First-principles data

NaCs₂SbBr₆ (#225) by r2SCAN+rVV10 => Br NQR frequency ν_NQR (highest line) 87.3 MHz
Ba2ZnNbO6 (Fm-3m) by r²SCAN => O NQR frequency ν_NQR (highest line) 0.818 MHz
SnSrCs₂Cl₆ (#225) by r2SCAN+rVV10 => Cl NQR frequency ν_NQR (highest line) 4.75 MHz
Fr2AgAlCl6 (Fm-3m) by r2SCAN+rVV10 => Cl NQR frequency ν_NQR (highest line) 13.8 MHz
YScSb (P4/nmm) by r²SCAN => Sb NQR frequency ν_NQR (highest line) 12.0 MHz
CoMgNaH₆ (#216) by r²SCAN => H NQR frequency ν_NQR (highest line) 0.054 MHz
Cs2NaCrCl6 (Fm-3m) by r2SCAN+U+rVV10 => Cl NQR frequency ν_NQR (highest line) 12.4 MHz
LiGaHfBr6 (P-31c) by r2SCAN+rVV10 => Br NQR frequency ν_NQR (highest line) 59.6 MHz
YK₂IO₆ (#225) by r²SCAN => O NQR frequency ν_NQR (highest line) 2.69 MHz
Al₂Ga₂MgSr (#164) by r²SCAN => Al NQR frequency ν_NQR (highest line) 1.64 MHz
LaCu3Ru4O12 (Im-3) by r²SCAN => O NQR frequency ν_NQR (highest line) 1.49 MHz
CuMnLaGe₂ (#119) by r²SCAN => Ge NQR frequency ν_NQR (highest line) 7.21 MHz
TiFeLaBaO₆ (#216) by r2SCAN+U => Ti NQR frequency ν_NQR (highest line) 0.046 MHz, Vzz(O) -3.62 ×10²¹ V/m², oxygen electric field gradient (EFG) asymmetry parameter 0.30, magnitude of the O quadrupole coupling constant 2.24 MHz, O NQR frequency ν_NQR (highest line) 0.660 MHz
HfRb₂TeO₆ (#225) by r²SCAN => O NQR frequency ν_NQR (highest line) 2.44 MHz
Bi₂SnGa (#123) by r2SCAN+rVV10 => Bi NQR frequency ν_NQR (highest line) 26.4 MHz
GdLiFr₂Br₆ (#225) by r2SCAN+rVV10 => Br NQR frequency ν_NQR (highest line) 35.1 MHz